First-principles data

r²SCAN+rVV10 predicts that manganese substituting for copper in wurtzite-stannite Cu2MgSiS4 (sublattice concentration 1/8) has a total spin moment per cell of 4 μB and a largest single-site spin moment (m_max) of 3.635 μB.
DFT-r2SCAN predicts that Se substituting for Cl in K2SCl6 in Fm-3m (1 in 24) has a total spin moment per cell of 1 μB and a largest single-site spin moment (m_max) of 0.471 μB.
DFT-HSE06 predicts that a neutral Sr-on-La antisite in SrLaPSe in R3m (28-atom cell) (remark: doubtful) has a total spin moment per cell of 0.500 μB and a largest single-site spin moment (m_max) of 0.044 μB.
r²SCAN+rVV10 predicts that oxygen substituting for fluorine in MgBa2F6 in P-3m1, no. 164 (sublattice concentration 1/18) has a total spin moment per cell of 1 μB and a largest single-site spin moment (m_max) of 0.847 μB.